Calculated properties

## HgCl2 in Pnma, ε_biax = +4.5% in the (100) plane, all other strains zero
RS-DDH results
computed lowest direct bandgap: 5.759 eV
measured: unstrained HgCl2 (Pnma): band gap 4.4 eV

## TcCaBa2O6 in I4/m
PBEsol results
density: 5.926 g/cm3
length of lattice vector a: 5.863 angstrom
unit-cell edge length c: 8.293 angstrom
average distance from the Tc site to its 6 nearest neighbors: 1.905 angstrom

## Al4FeSc2Si2 in I4/mmm
PBEsol results
C33: 211.2 GPa
C44: 53.96 GPa
isotropic Poisson ratio (VRH): 0.253
longitudinal sound speed in the polycrystalline material: 7.355 km s⁻¹
transverse acoustic velocity v_T in polycrystalline form: 4.229 km s⁻¹
θ_D^el: 551.6 K

## SiGe4 in R-3m, +2% (11-20) biaxial strain
Tersoff (force field) results
energy relative to the unstrained structure: 9.532 meV atom⁻¹
half-trace of the in-plane stress tensor (compression negative): 3.349 GPa

## PtCo3 in Pm-3m, on the lattice of PtCu3
PBEsol results
average nearest-neighbor distance: 2.594 angstrom
average distance from the Co site to its 12 nearest neighbors: 2.594 angstrom

## Mo3NbSe7Te in P3m1
PBEsol+DMFT results
largest screened d-shell local moment in the paramagnetic phase: 0.235 Bohr magnetons
maximum instantaneous local moment of a d shell: 1.770 Bohr magnetons
quasiparticle mass enhancement factor m*/m_b: 1.140

## V5RhCd2 in P-4m2
r2SCAN results
density: 8.160 g/cm3
average nearest-neighbor distance: 2.505 angstrom
length of lattice vector a: 4.890 angstrom
unit-cell edge length c: 4.957 angstrom
average distance from the Cd site to its 12 nearest neighbors: 2.746 angstrom

## TiHfSr2Se6 in P4mm
r2SCAN results
computed bandgap energy: 0.0 eV

## Al2InNi4Y in R-3m
MACE-MPA-0 (machine-learned potential) results
C44: 31.97 GPa
isotropic Poisson ratio (VRH): 0.308
longitudinal sound speed in the polycrystalline material: 4.542 km s⁻¹
transverse acoustic velocity v_T in polycrystalline form: 2.391 km s⁻¹
θ_D^el: 316.3 K

## NbNiMo4 in Cmmm, on the lattice of NbWMo4
PBEsol results
bulk modulus B_0: 193 GPa

## InAl4P4N in Imm2
SOGGA11 results
min. optical phonon freq. at Γ (imag. as negative): 65.04 cm-1

## LiBGeO4 in I-4, -0.5% biaxial strain in the (110) plane
GW (G0W0@PBE) results
computed bandgap energy: 7.5 eV

## Ba3La4O9 in R3
r2SCAN results
remark: doubtful: it includes the strain energy of another functional's geometry
enthalpy of formation: -3.4 eV per atom

## stannite SnZnAg2S4
SCAN results
volume: 23 Å3/atom

## Ir2CoNi13 in P4/mmm
rev-vdW-DF2 results
net spin moment: 0.5 Bohr magnetons per atom

## YCo2Si2 in I4/mmm
MS0 results
DOS within ~0.4 eV of E_F: 0.359 states/eV per atom